Crystal; Symmetry; Theory; Formation energy [eV/atom]; expt.
Sc3CN; P3m1; r2SCAN meta-GGA; -1.19; -
Cs(OF2)(PF6); P-1; r2SCAN+rVV10; -2.24; -
KNa5AlAs3; P-1; r2SCAN meta-GGA; -0.61; -
Zn2SnS2Cl4; P42/nmc; r2SCAN+rVV10; -1.08; -
K4Al4Sn19; I-43m; r2SCAN+rVV10; -0.17; -
Lu4TiSn3O14; R-3m; r2SCAN meta-GGA; -2.99; -
Tl2In10Ge3Te19; C2; r2SCAN+rVV10; -0.33; -
tetragonal W5Si3; -; r2SCAN meta-GGA; -0.16; formation enthalpy -195 kJ/mol, or -0.252 eV/atom (tetragonal, 298 K)
Zr4Si7; P-4m2; r2SCAN meta-GGA; -0.71; -
Ba3Bi2; Pnma; r2SCAN+rVV10; -1.16; -
LiMoO3; R3c; r2SCAN meta-GGA; -2.19; -
Sr6La2Al4O15; Cc; HSE06 hybrid DFT; -3.10; -
CaY4Ga3; I4/mcm; r2SCAN meta-GGA; -0.58; -
Pr23Os7Cd4; P63mc; r2SCAN meta-GGA; -0.17; -
NaBa3Nd3Si6O20; Ama2; r2SCAN meta-GGA; -3.30; -
CuMg2AlTe4; I-4; r2SCAN+rVV10; -0.69; -
Cs6Ni3As2P4; Cmcm; r2SCAN meta-GGA; -0.57; -
K3Sr2P; R-3m; r2SCAN meta-GGA; -0.50; -
Tc5Si3; I4/mcm; r2SCAN meta-GGA; -0.43; -
AgScP2S6; P-31c; r2SCAN+rVV10; -0.79; -
Sc3CoC4; Immm; r2SCAN meta-GGA; -0.53; -
LiHf2Ta3P6; P63/mcm; r2SCAN meta-GGA; -0.97; -
AlZrTe; P4/nmm; r2SCAN+rVV10; -0.70; -
Zr2NbC2N; Immm; DFT (PBEsol); -1.14; -
PbThMo10Re2Se4S12; P-1; r2SCAN meta-GGA; -0.89; -
BiNbO4; C2/c; r2SCAN meta-GGA; -2.29; -
PoO2; P63/mmc; r2SCAN meta-GGA; -0.67; PoO2 (Fm-3m): formation enthalpy -60 kcal/mol (298 K)
La2Ge2Te; R-3m; r2SCAN+rVV10; -1.25; -
Sc2ZrN2; P-3m1; r2SCAN+D4; -1.75; -
Hg2ReO5; P-1; r2SCAN meta-GGA; -1.17; -
Tm3S2; P-3m1; r2SCAN meta-GGA; -1.74; -
SiB4O8; P4322; r2SCAN meta-GGA; -2.60; -